When a freestanding sheet of Hf2 Se4 Te6 Zr3 in Cm, monoclinic (1 ML) is calculated with rVV10, the cleavage energy is 0.39 J/m2.

When HfNb2WC4 in Cm is calculated with PET-OMat-S (machine-learned potential), the shear modulus (Hill average) is 161.6 GPa, the Young's modulus (Hill average) is 407.2 GPa, the Poisson's ratio (Hill average) is 0.260, the longitudinal speed of sound in a polycrystal is 6.775 km/s, the transverse speed of sound in a polycrystal is 3.860 km/s and the elastic Debye temperature is 567.4 K.

We ran DFT-PBEsol on v_Cr^{0} in Cr1 Li2 Na1 O4 in I-42m, tetragonal (calculated in a cell of 32 atoms) and found that its density of states within about 0.4 eV of the Fermi level is 0.333 states/eV per atom, its spin polarisation near the Fermi level is -54.37 %, its net spin moment of the cell is 2 μB and its largest spin moment on one atom is 0.526 μB.

When Al_Sn (2-fold site) in In1 Sb1 Se5 Sn2 in P2_1, monoclinic (1/8 substitution) is calculated with r2SCAN+rVV10, the calculated widest gap near the Fermi level is 0.989 eV and the calculated gap between filled and empty levels is 0.000 eV.

We ran hybrid DFT (HSE06) on the (100) surface of MgZnS2 in Pmn21 (11.7 Å film) and found that its electron affinity is 2.90 eV.

When a (10-11) surface slab of Al1 Zn4 (parent-cubic {733} orientation, thickness of about 10 Å, with replacement of the outermost zinc by cadmium) is calculated with DFT (r2SCAN), the density of states within about 0.2 eV of the Fermi level is 0.258 states/eV per atom.

When Al1 In3 N1 P3 in Cm, monoclinic is calculated with DFT (r2SCAN), the volume is 21.7 Å³/atom.

When the (100) surface of CsCdInP2 in C2/m (13.7 Å film) is calculated with MACE-MPA-0+D3(BJ) (machine-learned potential), the surface energy is 0.45 J/m2.

We ran SevenNet-l3i5 (machine-learned potential) on Ag1 Pd1 Sb4 in P4/mmm, tetragonal and found that its volume is 25.6 Å³/atom.

We ran DFT-PBEsol on v_N^{0} (site 2 of 6) in Al1 In1 N6 Sc4 in Pmm2, orthorhombic (supercell size: 48 atoms, reference: pure elements) and found that its defect formation energy is 3.84 eV.

We ran r2SCAN+SOC on Ga2 In1 Nb4 Pd8 Tl1 in Fmmm, orthorhombic (remark: doubtful: it includes the strain energy of another functional's geometry) and found that its energy of formation is -0.34 eV/atom.

We ran hybrid DFT (HSE06) on As_P in hexagonal copper(I) phosphide (1/6 substitution) and found that its density of states within about 0.4 eV of the Fermi level is 0.073 states/eV per atom.

When Ba2 Si1 Te4 in Ama2, orthorhombic is calculated with DFT-PBEsol, the volume is 37.2 Å³/atom.

We ran optB88-vdW on the Pt1 Ru1 Sc1 Sn1 (100) surface in I-4m2, tetragonal (10.7 Å slab) (remark: doubtful: it includes the strain energy of another functional's geometry) and found that its surface energy is 1.60 J/m2.

We ran rVV10 on HfZrVSe6 in R3 and found that its energy of formation is -1.03 eV/atom.

When La1 Sr2 Te3 in P-3m1, trigonal is calculated with PET-MAD-S 1.6 (machine-learned potential), the bulk modulus is 38 GPa.